Calculated properties

With DFT-r2SCAN, we obtain for rhombohedral AgTlO2 (space group R-3m, No. 166) a PDOS(E_F) of thallium 6s orbitals per eV per atom of Tl of 0.007, a PDOS(E_F) of thallium 6p orbitals per eV per atom of Tl of 0.001, a PDOS(E_F) of silver 4d orbitals per eV per atom of Ag of 0.23 and a PDOS(E_F) of oxygen 2p orbitals per eV per atom of O of 0.094. With r2SCAN+U, we obtain for tetragonal IrMnSr2O6 (space group I4/m, No. 87) a compression modulus of 150 GPa.